Task: estimate the DFT-PBEsol result for antiperovskite Co3NZn.
Answer: net magnetic moment 0.46 μB per atom